First-principles data

formula; symmetry; system; functional; remark; result
CrB-type TaB; -; (001) face, 9.4-Å-thick slab; PBE; -; D(E) averaged from about 0.2 eV below to about 0.2 eV above E_F 0.276 states/eV per atom
monoclinic Fe2Co5; C2/m, No. 12; -; PBEsol; -; "D(E) averaged from about 0.2 eV below to about 0.2 eV above E_F 0.949 states/eV per atom; spin polarization near the Fermi level -63.97 %; maximum atom-resolved spin moment 2.488 Bohr magnetons"
HfZrNiP; P21/m; -; PBEsol; -; D(E) averaged from about 0.2 eV below to about 0.2 eV above E_F 0.729 states/eV per atom
cubic NbAl12; Im-3, No. 204; (001) face, 11.4-Å-thick slab; optB88-vdW; -; D(E) averaged from about 0.2 eV below to about 0.2 eV above E_F 0.418 states/eV per atom
Hf2Te3S3; Pm; sheet, 1 layer; LDA; -; D(E) averaged from about 0.2 eV below to about 0.2 eV above E_F 0.203 states/eV per atom
TiTaSi4; F222; (110) surface, 8.3 Å film; PBEsol; -; D(E) averaged from about 0.2 eV below to about 0.2 eV above E_F 0.544 states/eV per atom
white tin (Sn); -; (101) face, 22.7-Å-thick slab; LDA; -; D(E) averaged from about 0.2 eV below to about 0.2 eV above E_F 0.481 states/eV per atom
TiCoSi; Pnma; (010) surface, 5.5 Å film; PBE; -; D(E) averaged from about 0.2 eV below to about 0.2 eV above E_F 0.772 states/eV per atom
Fe; -; slab model of the (001) surface, approx. thickness 14 Å, Cu instead of the outermost Fe; r2SCAN; -; "D(E) averaged from about 0.2 eV below to about 0.2 eV above E_F 0.716 states/eV per atom; spin polarization near the Fermi level -61.28 %; maximum atom-resolved spin moment 2.738 Bohr magnetons"
monoclinic HfZrTaS6; Cm, No. 8; 2D sheet, 1L; PBEsol; -; D(E) averaged from about 0.2 eV below to about 0.2 eV above E_F 0.309 states/eV per atom
orthorhombic La2Co3; Cmce, No. 64; (110) face, 6.4-Å-thick slab; r2SCAN; -; "D(E) averaged from about 0.2 eV below to about 0.2 eV above E_F 0.894 states/eV per atom; spin polarization near the Fermi level -43.68 %; maximum atom-resolved spin moment 1.663 Bohr magnetons"
hcp Au; P63/mmc, No. 194; (0001) face, 21.9-Å-thick slab; LDA; -; D(E) averaged from about 0.2 eV below to about 0.2 eV above E_F 0.312 states/eV per atom
PbCdTe2; Pmn21; (100) surface, 6.8 Å film; PBE; doubtful; D(E) averaged from about 0.2 eV below to about 0.2 eV above E_F 0.222 states/eV per atom
orthorhombic TiIrSi2; Pmn21, No. 31; (100) face, 5.9-Å-thick slab; PBE; -; D(E) averaged from about 0.2 eV below to about 0.2 eV above E_F 0.611 states/eV per atom
tetragonal Zn2C; P42/mnm, No. 136; (001) face, 4.9-Å-thick slab; r2SCAN; -; D(E) averaged from about 0.2 eV below to about 0.2 eV above E_F 0.510 states/eV per atom
orthorhombic PtAgCuZn; Pmm2, No. 25; (110) face, 4.5-Å-thick slab; r2SCAN; -; D(E) averaged from about 0.2 eV below to about 0.2 eV above E_F 0.350 states/eV per atom
orthorhombic Hf4CN; Cmmm, No. 65; (100) face, 15.2-Å-thick slab; PBEsol; -; D(E) averaged from about 0.2 eV below to about 0.2 eV above E_F 0.602 states/eV per atom
tetragonal FePtGa2; P4/mmm, No. 123; -; PBE; doubtful; D(E) averaged from about 0.2 eV below to about 0.2 eV above E_F 0.299 states/eV per atom
orthorhombic AlRhCo2; Pmmm, No. 47; (110) face, 8.4-Å-thick slab; LDA; -; "D(E) averaged from about 0.2 eV below to about 0.2 eV above E_F 1.316 states/eV per atom; spin polarization near the Fermi level -45.06 %; maximum atom-resolved spin moment 1.370 Bohr magnetons"
monoclinic RuIr5; C2/m, No. 12; (010) face, 4.0-Å-thick slab; LDA; doubtful; D(E) averaged from about 0.2 eV below to about 0.2 eV above E_F 1.252 states/eV per atom
orthorhombic VSi2; Fddd, No. 70; -; PBE; -; D(E) averaged from about 0.2 eV below to about 0.2 eV above E_F 0.477 states/eV per atom
monoclinic NiCu4; C2/m, No. 12; -; LDA (VWN); -; D(E) averaged from about 0.2 eV below to about 0.2 eV above E_F 0.433 states/eV per atom
Hg; -; slab model of the (101) surface, approx. thickness 12 Å, Zn instead of the outermost Hg; PBEsol; -; D(E) averaged from about 0.2 eV below to about 0.2 eV above E_F 0.265 states/eV per atom
hexagonal LaHg2; P6/mmm, No. 191; (11-20) face, 7.5-Å-thick slab; revPBE; -; D(E) averaged from about 0.2 eV below to about 0.2 eV above E_F 0.920 states/eV per atom